With MACE-MPA-0 (machine-learned potential), we obtain for RuNiSi2 (space group P21) (uniaxial strain ε = -2% along [010]) an E_strained − E_unstrained of 3.388 meV/atom and a stress along the uniaxial loading direction (positive for tension) of -4.529 GPa.

Calculations on CaCd2As2 (space group P-3m1) (+3% biaxial strain in the (0001) plane, other dimensions held) with MACE-MPA-0 (machine-learned potential) yield an E_strained − E_unstrained of 16.83 meV/atom and a mean in-plane stress (negative in compression) of 3.360 GPa.

With PBEsol, we obtain for spinel V3O4 ((001) biaxial strain, ε = +2.4%) (remark: doubtful) an E_strained − E_unstrained of 1.704 meV/atom.

With PBEsol, we obtain for GaBP2 (space group R3m) (uniaxial strain ε = -0.5% along [0001]) an E_strained − E_unstrained of 0.325 meV/atom and a stress along the uniaxial loading direction (positive for tension) of -1.309 GPa.

Calculations on A15 Mo3Si (space group Pm-3n) (-3% biaxial strain in the (110) plane) with PBE yield an E_strained − E_unstrained of 39.31 meV/atom and a mean in-plane stress (negative in compression) of -14.73 GPa.

Calculations on Ga2AlAs3 (space group I-4m2) ((001) biaxial strain, ε = +2%) with PET-MAD-S 1.6 (machine-learned potential) yield an E_strained − E_unstrained of 5.822 meV/atom and a mean in-plane stress (negative in compression) of 2.011 GPa.

With PET-OMat-S (machine-learned potential), we obtain for a free-standing 2D crystal of CaH2O2 (+1.5% equibiaxial in-plane strain) an E_strained − E_unstrained of 1.903 meV/atom and a mean in-plane 2D stress (positive = tensile) of 0.864 N/m.

Calculations on a free-standing 2D crystal of Hf3Se5S (+2.4% equibiaxial in-plane strain) with SevenNet-l3i5+D3(BJ) (machine-learned potential) yield an E_strained − E_unstrained of 10.85 meV/atom and a mean in-plane 2D stress (positive = tensile) of 1.736 N/m.

Calculations on Sn9Si3O16 (space group C222) ((001) biaxial strain, ε = +1.5%) with r²SCAN yield an E_strained − E_unstrained of 3.968 meV/atom and a mean in-plane stress (negative in compression) of 2.693 GPa.

With rigid-ion Morse (force field), we obtain for MgZn5O6 (space group P31m) ((0001) biaxial strain, ε = -0.75%) an E_strained − E_unstrained of 0.754 meV/atom and a mean in-plane stress (negative in compression) of -1.393 GPa.

With MACE-MPA-0+D3(BJ) (machine-learned potential), we obtain for MgCd2ZnO4 (space group P3m1) (-1.5% biaxial strain in the (0001) plane) an E_strained − E_unstrained of 2.732 meV/atom and a mean in-plane stress (negative in compression) of -2.099 GPa.

Calculations on Mg3ZnO4 (space group Pm-3m) (+2% biaxial strain in the (001) plane) with LDA yield an E_strained − E_unstrained of 7.036 meV/atom and a mean in-plane stress (negative in compression) of 5.800 GPa.

With PBE, we obtain for InGa3As2Sb2 (space group Pm) ((001) biaxial strain, ε = -3%) an E_strained − E_unstrained of 17.49 meV/atom and a mean in-plane stress (negative in compression) of -3.302 GPa.

Calculations on Ta3Nb2N5 (space group Amm2) ((001) biaxial strain, ε = +0.5%) with PET-OMAD-S (machine-learned potential) yield an E_strained − E_unstrained of 1.025 meV/atom and a mean in-plane stress (negative in compression) of 3.183 GPa.

Calculations on Cd3ZnSe2Te2 (space group P3m1) (uniaxial [0001] strain of -4.5%, laterally clamped) with Stillinger-Weber (force field) yield an E_strained − E_unstrained of 16.12 meV/atom and a stress along the uniaxial loading direction (positive for tension) of -4.253 GPa.

Calculations on W2Se3Te (space group Imm2) ((010) biaxial strain, ε = -1.2%) with PET-OMat-S+D3(BJ) (machine-learned potential) yield an E_strained − E_unstrained of 3.803 meV/atom and a mean in-plane stress (negative in compression) of -2.461 GPa.